Calculated properties

Formula & Symmetry & Method & Remark & Result & experiment \\
\hline
Ag₂NiInF₈ & P2/m & r2SCAN+U & may be too low, without LO-TO splitting & highest phonon frequency ω_max 484 cm-1 & - \\
Ag₂SnSeS₂ & Cmc2₁ & r2SCAN+rVV10 & - & highest phonon frequency ω_max 381 cm-1; maximum ωLO(Γ) 381 cm-1; phonon band center 149 cm-1; equivalent Debye temperature for the first phonon frequency moment 287 K; largest gap in the vibrational density of states (VDOS) 91 cm-1; energy of zero-point lattice vibrations 27.8 meV atom⁻¹ & - \\
B19 MoRh & Pmma & r²SCAN & - & highest phonon frequency ω_max 254 cm-1; phonon band center 176 cm-1; equivalent Debye temperature for the first phonon frequency moment 337 K; largest gap in the vibrational density of states (VDOS) 0 cm-1; energy of zero-point lattice vibrations 32.7 meV atom⁻¹; constant-volume specific heat capacity at 298 K 0.236 J/(g K) & - \\
KNaSmNbO₅ & P4/nmm & r²SCAN & - & highest phonon frequency ω_max 845 cm-1; maximum ωLO(Γ) 845 cm-1; phonon band center 311 cm-1; equivalent Debye temperature for the first phonon frequency moment 597 K; largest gap in the vibrational density of states (VDOS) 40 cm-1; energy of zero-point lattice vibrations 57.9 meV atom⁻¹ & - \\
BaZn₂Al₂ & I4/mmm & r²SCAN & - & highest phonon frequency ω_max 231 cm-1; phonon band center 147 cm-1; equivalent Debye temperature for the first phonon frequency moment 283 K; largest gap in the vibrational density of states (VDOS) 42 cm-1; energy of zero-point lattice vibrations 27.4 meV atom⁻¹; constant-volume specific heat capacity at 298 K 0.369 J/(g K) & - \\
pyrite-type zinc disulfide & - & r²SCAN & - & highest phonon frequency ω_max 502 cm-1; phonon band center 214 cm-1; equivalent Debye temperature for the first phonon frequency moment 411 K; largest gap in the vibrational density of states (VDOS) 226 cm-1; energy of zero-point lattice vibrations 39.8 meV atom⁻¹; constant-volume specific heat capacity at 298 K 0.519 J/(g K) & - \\
SrFeSbO₅ & C2/c & r2SCAN+U & - & highest phonon frequency ω_max 816 cm-1; phonon band center 356 cm-1; equivalent Debye temperature for the first phonon frequency moment 683 K; largest gap in the vibrational density of states (VDOS) 58 cm-1; energy of zero-point lattice vibrations 66.2 meV atom⁻¹; constant-volume specific heat capacity at 298 K 0.442 J/(g K) & - \\
Cu₂AlCrO₄ & P3̄m1 & r2SCAN+U & - & highest phonon frequency ω_max 849 cm-1; phonon band center 396 cm-1; equivalent Debye temperature for the first phonon frequency moment 760 K; largest gap in the vibrational density of states (VDOS) 0 cm-1; energy of zero-point lattice vibrations 73.7 meV atom⁻¹; constant-volume specific heat capacity at 298 K 0.535 J/(g K) & - \\
BaNpO4(OH)·H2O & P-1 & r²SCAN & - & highest phonon frequency ω_max 3625 cm-1; maximum ωLO(Γ) 3625 cm-1; phonon band center 682 cm-1; equivalent Debye temperature for the first phonon frequency moment 1308 K; largest gap in the vibrational density of states (VDOS) 1861 cm-1; energy of zero-point lattice vibrations 126.8 meV atom⁻¹ & - \\
Ba3ZnIr2O9 & P63/mmc & r²SCAN & may be too low, without LO-TO splitting & highest phonon frequency ω_max 737 cm-1 & - \\
AgZnGaSe3 & Cm & r2SCAN+rVV10 & - & highest phonon frequency ω_max 289 cm-1; maximum ωLO(Γ) 289 cm-1; phonon band center 145 cm-1; equivalent Debye temperature for the first phonon frequency moment 278 K; largest gap in the vibrational density of states (VDOS) 0 cm-1; energy of zero-point lattice vibrations 27.0 meV atom⁻¹ & - \\
Sc₂CrTeO₈ & Cmmm & r²SCAN & - & highest phonon frequency ω_max 825 cm-1; maximum ωLO(Γ) 809 cm-1; phonon band center 394 cm-1; equivalent Debye temperature for the first phonon frequency moment 755 K; largest gap in the vibrational density of states (VDOS) 0 cm-1; energy of zero-point lattice vibrations 73.2 meV atom⁻¹ & - \\
SrCu & P6₃/mmc & r2SCAN+rVV10 & - & highest phonon frequency ω_max 186 cm-1; phonon band center 110 cm-1; equivalent Debye temperature for the first phonon frequency moment 210 K; largest gap in the vibrational density of states (VDOS) 0 cm-1; energy of zero-point lattice vibrations 20.4 meV atom⁻¹; constant-volume specific heat capacity at 298 K 0.322 J/(g K) & - \\
RbKAgF6 & Cm & r²SCAN & - & highest phonon frequency ω_max 609 cm-1; maximum ωLO(Γ) 606 cm-1; phonon band center 215 cm-1; equivalent Debye temperature for the first phonon frequency moment 413 K; largest gap in the vibrational density of states (VDOS) 62 cm-1; energy of zero-point lattice vibrations 40.0 meV atom⁻¹ & - \\
TeO3 & Pnna & r²SCAN & - & highest phonon frequency ω_max 845 cm-1; maximum ωLO(Γ) 845 cm-1; phonon band center 420 cm-1; equivalent Debye temperature for the first phonon frequency moment 806 K; largest gap in the vibrational density of states (VDOS) 32 cm-1; energy of zero-point lattice vibrations 78.1 meV atom⁻¹ & - \\
zincblende gallium(III) antimonide & F4̄3m & r2SCAN+rVV10 & - & highest phonon frequency ω_max 235 cm-1; maximum ωLO(Γ) 235 cm-1; phonon band center 148 cm-1; equivalent Debye temperature for the first phonon frequency moment 283 K; largest gap in the vibrational density of states (VDOS) 20 cm-1; energy of zero-point lattice vibrations 27.5 meV atom⁻¹ & zone-centre LO phonon 240.3 cm⁻¹, Debye temperature 269 K (cubic, 300 K) \\
Y₂HfO₅ & Pnma & r²SCAN & - & highest phonon frequency ω_max 853 cm-1; maximum ωLO(Γ) 771 cm-1; phonon band center 325 cm-1; equivalent Debye temperature for the first phonon frequency moment 624 K; largest gap in the vibrational density of states (VDOS) 0 cm-1; energy of zero-point lattice vibrations 60.5 meV atom⁻¹ & - \\
KFeH₄P₄O₁₄ & P1̄ & r2SCAN+U+rVV10 & - & highest phonon frequency ω_max 3035 cm-1; maximum ωLO(Γ) 3035 cm-1; phonon band center 686 cm-1; equivalent Debye temperature for the first phonon frequency moment 1315 K; largest gap in the vibrational density of states (VDOS) 1328 cm-1; energy of zero-point lattice vibrations 127.5 meV atom⁻¹ & - \\
AgMgCrF₆ & P3̄1c & r2SCAN+U & - & highest phonon frequency ω_max 612 cm-1; phonon band center 290 cm-1; equivalent Debye temperature for the first phonon frequency moment 557 K; largest gap in the vibrational density of states (VDOS) 32 cm-1; energy of zero-point lattice vibrations 54.0 meV atom⁻¹; constant-volume specific heat capacity at 298 K 0.622 J/(g K) & - \\
Ga₄SnO₈ & C2/m & r²SCAN & - & highest phonon frequency ω_max 780 cm-1; phonon band center 390 cm-1; equivalent Debye temperature for the first phonon frequency moment 748 K; largest gap in the vibrational density of states (VDOS) 0 cm-1; energy of zero-point lattice vibrations 72.6 meV atom⁻¹; constant-volume specific heat capacity at 298 K 0.452 J/(g K) & - \\
Pt2S3 & R-3m & r2SCAN+rVV10 & - & highest phonon frequency ω_max 364 cm-1; phonon band center 236 cm-1; equivalent Debye temperature for the first phonon frequency moment 452 K; largest gap in the vibrational density of states (VDOS) 28 cm-1; energy of zero-point lattice vibrations 43.8 meV atom⁻¹; constant-volume specific heat capacity at 298 K 0.227 J/(g K) & - \\
YGeF7 & P21 & r²SCAN & - & highest phonon frequency ω_max 701 cm-1; maximum ωLO(Γ) 696 cm-1; phonon band center 310 cm-1; equivalent Debye temperature for the first phonon frequency moment 594 K; largest gap in the vibrational density of states (VDOS) 29 cm-1; energy of zero-point lattice vibrations 57.6 meV atom⁻¹ & - \\
ordered Mg₀.₅Hg₀.₅S & Pmc2₁ & r²SCAN & - & highest phonon frequency ω_max 387 cm-1; maximum ωLO(Γ) 385 cm-1; phonon band center 196 cm-1; equivalent Debye temperature for the first phonon frequency moment 376 K; largest gap in the vibrational density of states (VDOS) 19 cm-1; energy of zero-point lattice vibrations 36.5 meV atom⁻¹ & - \\
copper sulphate (CuSO₄) & P2₁/m & r2SCAN+rVV10 & - & highest phonon frequency ω_max 1299 cm-1; maximum ωLO(Γ) 1299 cm-1; phonon band center 477 cm-1; equivalent Debye temperature for the first phonon frequency moment 914 K; largest gap in the vibrational density of states (VDOS) 196 cm-1; energy of zero-point lattice vibrations 88.6 meV atom⁻¹ & - \\
BaCo(SeO3)2 & Pnma & r2SCAN+U & - & highest phonon frequency ω_max 826 cm-1; maximum ωLO(Γ) 826 cm-1; phonon band center 330 cm-1; equivalent Debye temperature for the first phonon frequency moment 633 K; largest gap in the vibrational density of states (VDOS) 152 cm-1; energy of zero-point lattice vibrations 61.4 meV atom⁻¹ & - \\
BaAgSeF & P4/nmm & r²SCAN & - & highest phonon frequency ω_max 338 cm-1; maximum ωLO(Γ) 337 cm-1; phonon band center 127 cm-1; equivalent Debye temperature for the first phonon frequency moment 244 K; largest gap in the vibrational density of states (VDOS) 26 cm-1; energy of zero-point lattice vibrations 23.6 meV atom⁻¹ & - \\
InAl₂Sb₃ & Cc & r2SCAN+rVV10 & - & highest phonon frequency ω_max 327 cm-1; maximum ωLO(Γ) 325 cm-1; phonon band center 172 cm-1; equivalent Debye temperature for the first phonon frequency moment 330 K; largest gap in the vibrational density of states (VDOS) 106 cm-1; energy of zero-point lattice vibrations 32.0 meV atom⁻¹ & - \\
Ag₂BiAlS₄ & Pmn2₁ & r²SCAN & - & highest phonon frequency ω_max 483 cm-1; maximum ωLO(Γ) 482 cm-1; phonon band center 183 cm-1; equivalent Debye temperature for the first phonon frequency moment 351 K; largest gap in the vibrational density of states (VDOS) 60 cm-1; energy of zero-point lattice vibrations 34.1 meV atom⁻¹ & - \\
xenotime terbium(III) phosphate & - & r²SCAN & - & highest phonon frequency ω_max 1183 cm-1; maximum ωLO(Γ) 1183 cm-1; phonon band center 478 cm-1; equivalent Debye temperature for the first phonon frequency moment 917 K; largest gap in the vibrational density of states (VDOS) 301 cm-1; energy of zero-point lattice vibrations 88.9 meV atom⁻¹ & - \\
indium orthophosphate (InPO₄) & Pnma & r²SCAN & - & highest phonon frequency ω_max 1193 cm-1; maximum ωLO(Γ) 1193 cm-1; phonon band center 479 cm-1; equivalent Debye temperature for the first phonon frequency moment 919 K; largest gap in the vibrational density of states (VDOS) 228 cm-1; energy of zero-point lattice vibrations 89.1 meV atom⁻¹ & - \\
SrFe₂O(BO₃)₂ & R32 & r2SCAN+U & - & highest phonon frequency ω_max 1357 cm-1; maximum ωLO(Γ) 1356 cm-1 & - \\
Hg₃Te₂S & Cmc2₁ & r2SCAN+rVV10 & may be too low, without LO-TO splitting & highest phonon frequency ω_max 260 cm-1 & - \\